Computed values

We ran PBEsol on HSE06 geometries on O on N's site next to a vacancy of N in Si2N2O in Cmc21 (charge +1, spin 1/2, about C1 symmetry, nucleus: O with 2 Si at 1.70 to 1.71 Å, part of the defect, 4.61 Å from the atom with the most spin) (remark: this charge is never the stable one) and found that its ¹⁷O A<sub>iso</sub> is -29.4 MHz, its anisotropic ¹⁷O hyperfine coupling constant b (A∥ = a + 2b) is -3.43 MHz, its e²qQ/h for ¹⁷O is 5.46 MHz and its site spin magnetisation (Voronoi-cell integration) is 0.030 electrons.
When an O vacancy neighboring an Al-on-Sn substitution in rutile SnO<sub>2</sub> (charge +2, spin 1/2, about Cs symmetry, nucleus: O with 1 Al at 1.91 Å and 2 Sn at 2.12 to 2.13 Å, 2.63 Å from the atom with the most spin, mean of 2 alike) is calculated with r2SCAN on HSE06 geometries (remark: in a test radical the isotropic part was over 25% off the all-electron value), the ¹⁷O A<sub>iso</sub> is -13.2 MHz and the anisotropic ¹⁷O hyperfine coupling constant b (A∥ = a + 2b) is -13.9 MHz.
We ran r2SCAN on HSE06 geometries on a Ge-on-Si substitution neighboring an As-on-Si substitution in α-quartz SiO<sub>2</sub> (charge 0, spin 1/2, about C1 symmetry, nucleus: O with 1 Si at 1.63 Å and 1 As at 1.73 Å, 1.73 Å from the atom with the most spin) (remark: this charge is never the stable one; in a test radical the isotropic part was over 25% off the all-electron value) and found that its ¹⁷O A<sub>iso</sub> is -27.0 MHz and its anisotropic ¹⁷O hyperfine coupling constant b (A∥ = a + 2b) is -5.67 MHz.
We ran HSE on a Si vacancy in hafnon (HfSiO<sub>4</sub>) (charge 0, spin 1, about C1 symmetry, nucleus: O with 1 Si at 1.64 Å and 2 Hf at 2.14 to 2.24 Å, 2.67 Å from the atom with the most spin) (remark: a lower, rearranged state exists; the state is in doubt) and found that its ¹⁷O A<sub>iso</sub> is -2.46 MHz, its anisotropic ¹⁷O hyperfine coupling constant b (A∥ = a + 2b) is -1.77 MHz, its e²qQ/h for ¹⁷O is -2.45 MHz, its asymmetry parameter of the electric-field-gradient (EFG) tensor is 0.78, its site spin magnetisation (Voronoi-cell integration) is 0.016 electrons and its s-orbital spin population in the atom's PAW sphere is 0.001 electrons.
When an Al vacancy neighboring a Si-on-Al substitution in alpha-Al<sub>2</sub>O<sub>3</sub> (charge -1, spin 1/2, about C1 symmetry, nucleus: O with 3 Al at 1.77 to 1.84 Å, 2.7 Å from the atom with the most spin) is calculated with HSE, the ¹⁷O A<sub>iso</sub> is -4.54 MHz, the anisotropic ¹⁷O hyperfine coupling constant b (A∥ = a + 2b) is -4.68 MHz, the e²qQ/h for ¹⁷O is 3.98 MHz, the asymmetry parameter of the electric-field-gradient (EFG) tensor is 0.17, the site spin magnetisation (Voronoi-cell integration) is 0.024 electrons and the s-orbital spin population in the atom's PAW sphere is 0.001 electrons.
When P on O's site in MgO in Fm-3m (charge +1, spin 1, about D3d symmetry, nucleus: O with 6 Mg at 2.10 to 2.16 Å, 2.96 Å from the atom with the most spin, mean of 6 alike) is calculated with HSE, the ¹⁷O A<sub>iso</sub> is -12.6 MHz, the anisotropic ¹⁷O hyperfine coupling constant b (A∥ = a + 2b) is -6.36 MHz, the e²qQ/h for ¹⁷O is 0.94 MHz, the asymmetry parameter of the electric-field-gradient (EFG) tensor is 0.57, the site spin magnetisation (Voronoi-cell integration) is 0.076 electrons and the s-orbital spin population in the atom's PAW sphere is 0.004 electrons.
We ran PBEsol on HSE06 geometries on an Al-on-Zr substitution in monoclinic ZrO<sub>2</sub> (charge 0, spin 1/2, about C1 symmetry, nucleus: O with 1 Al at 2.11 Å and 2 Zr at 2.32 to 2.34 Å, with the most spin) (remark: a lower, rearranged state exists) and found that its ¹⁷O A<sub>iso</sub> is -25.5 MHz, its anisotropic ¹⁷O hyperfine coupling constant b (A∥ = a + 2b) is -92.8 MHz, its e²qQ/h for ¹⁷O is -9.54 MHz and its site spin magnetisation (Voronoi-cell integration) is 0.645 electrons.
When a F-on-O substitution neighboring a F-on-O substitution in baddeleyite-type HfO<sub>2</sub> (charge -1, spin 1/2, on the O site with 3 Hf at a mean 2.08 Å and the O site with 3 Hf at a mean 2.08 Å, about C1 symmetry, nucleus: O with 3 Hf at 2.02 to 2.09 Å, 3.64 Å from the atom with the most spin) is calculated with r2SCAN on HSE06 geometries (remark: in a test radical the isotropic part was over 25% off the all-electron value), the ¹⁷O A<sub>iso</sub> is -15.5 MHz and the anisotropic ¹⁷O hyperfine coupling constant b (A∥ = a + 2b) is -5.01 MHz.
When Cu on Ti's site in anatase TiO2 in I41/amd (charge 0, spin 3/2, about C2v symmetry, nucleus: O with 2 Ti at 1.88 to 1.96 Å and 1 Cu at 1.96 Å, 1.96 Å from the atom with the most spin, mean of 2 alike) is calculated with PBEsol on HSE06 geometries (remark: a lower, rearranged state exists), the ¹⁷O A<sub>iso</sub> is -20.9 MHz, the anisotropic ¹⁷O hyperfine coupling constant b (A∥ = a + 2b) is -7.46 MHz, the e²qQ/h for ¹⁷O is -3.86 MHz and the site spin magnetisation (Voronoi-cell integration) is 0.141 electrons.
We ran HSE on a Zn-on-Ga substitution in monoclinic Ga<sub>2</sub>O<sub>3</sub> (charge 0, spin 1/2, on the Ga site with 4 O at a mean 1.84 Å, about Cs symmetry, nucleus: O with 1 Zn at 2.02 Å and 2 Ga at 2.04 to 2.05 Å, with the most spin) and found that its ¹⁷O A<sub>iso</sub> is -52.1 MHz, its anisotropic ¹⁷O hyperfine coupling constant b (A∥ = a + 2b) is -129 MHz, its e²qQ/h for ¹⁷O is -13.7 MHz, its asymmetry parameter of the electric-field-gradient (EFG) tensor is 0.02, its site spin magnetisation (Voronoi-cell integration) is 0.873 electrons and its s-orbital spin population in the atom's PAW sphere is 0.013 electrons.
We ran r2SCAN on HSE06 geometries on a Sb-on-Hf substitution in monoclinic hafnium zirconium oxide (HfZrO<sub>4</sub>) in Pc (polar orthorhombic phase, Hf and Zr in alternate (001) planes, charge -2, spin 1/2, about C1 symmetry, nucleus: O with 1 Hf at 2.01 Å and 2 Zr at 2.08 to 2.17 Å, 2.17 Å from the atom with the most spin) (remark: this charge is never the stable one; a lower, rearranged state exists; in a test radical the isotropic part was over 25% off the all-electron value) and found that its ¹⁷O A<sub>iso</sub> is -5.81 MHz and its anisotropic ¹⁷O hyperfine coupling constant b (A∥ = a + 2b) is -4.99 MHz.
When a H interstitial defect in alpha-quartz GeO<sub>2</sub> in P3<sub>1</sub>21 (charge 0, spin 1/2, about C1 symmetry, nucleus: O with 2 Ge at 1.73 to 1.79 Å, 1.79 Å from the atom with the most spin) is calculated with r2SCAN on HSE06 geometries (remark: this charge is never the stable one; in a test radical the isotropic part was over 25% off the all-electron value), the ¹⁷O A<sub>iso</sub> is -119 MHz and the anisotropic ¹⁷O hyperfine coupling constant b (A∥ = a + 2b) is -6.35 MHz.
When a Si vacancy in zircon (ZrSiO<sub>4</sub>) (charge -1, spin 1/2, about C1 symmetry, nucleus: O with 2 Zr at 1.95 to 1.96 Å, 2.52 Å from the atom with the most spin) is calculated with DD-PBE0 on HSE06 geometries (remark: the state is in doubt), the ¹⁷O A<sub>iso</sub> is -15.2 MHz, the anisotropic ¹⁷O hyperfine coupling constant b (A∥ = a + 2b) is -4.68 MHz, the e²qQ/h for ¹⁷O is 0.56 MHz and the site spin magnetisation (Voronoi-cell integration) is 0.026 electrons.
When a Zn vacancy in wurtzite ZnO (charge 0, spin 1, about Cs symmetry, nucleus: O with 3 Zn at 1.89 to 1.90 Å, 3.51 Å from the atom with the most spin) is calculated with PBEsol on HSE06 geometries, the ¹⁷O A<sub>iso</sub> is -3.55 MHz, the anisotropic ¹⁷O hyperfine coupling constant b (A∥ = a + 2b) is -7.74 MHz, the e²qQ/h for ¹⁷O is 2.09 MHz and the site spin magnetisation (Voronoi-cell integration) is 0.118 electrons.
We ran PBEsol on HSE06 geometries on Au on Ga's site in InGaZnO4 in P2/m (Ga and Zn ordered in rows, charge +1, spin 1/2, about Cs symmetry, nucleus: O with 2 Ga at 1.90 Å and 1 Zn at 2.02 Å, 2.64 Å from the atom with the most spin, mean of 2 alike) and found that its ¹⁷O A<sub>iso</sub> is -1.92 MHz, its anisotropic ¹⁷O hyperfine coupling constant b (A∥ = a + 2b) is -5.33 MHz, its e²qQ/h for ¹⁷O is 4.48 MHz and its site spin magnetisation (Voronoi-cell integration) is 0.031 electrons.
When an In vacancy neighboring a Mg-on-In substitution in bixbyite In<sub>2</sub>O<sub>3</sub> (charge 0, spin 1, on the In site with 6 O at a mean 2.18 Å and the In site with 6 O at a mean 2.19 Å, about C1 symmetry, nucleus: O with 3 In at 2.06 to 2.15 Å, 3.61 Å from the atom with the most spin) is calculated with HSE, the ¹⁷O A<sub>iso</sub> is -2.60 MHz, the anisotropic ¹⁷O hyperfine coupling constant b (A∥ = a + 2b) is -2.44 MHz, the e²qQ/h for ¹⁷O is 5.88 MHz, the asymmetry parameter of the electric-field-gradient (EFG) tensor is 0.40, the site spin magnetisation (Voronoi-cell integration) is 0.025 electrons and the s-orbital spin population in the atom's PAW sphere is 0.001 electrons.
We ran PBEsol on HSE06 geometries on a Ti vacancy in tetragonal SrTiO<sub>3</sub> (charge -1, spin 1/2, about C1 symmetry, nucleus: O with 1 O at 1.32 Å and 2 Sr at 2.49 to 2.50 Å, part of the defect and with the most spin) (remark: this charge is never the stable one; the state is in doubt; some of the distortion may be the host's own) and found that its ¹⁷O A<sub>iso</sub> is -23.0 MHz, its anisotropic ¹⁷O hyperfine coupling constant b (A∥ = a + 2b) is -78.3 MHz, its e²qQ/h for ¹⁷O is 14.8 MHz and its site spin magnetisation (Voronoi-cell integration) is 0.469 electrons.